Calculated properties

rocksaline MgWN₂ by DFT-r2SCAN -> shear modulus 214 GPa, Young's modulus 512 GPa
Li₂Co₃Al₄(001) surface (#139) by DFT-r2SCAN -> work function 3.1 eV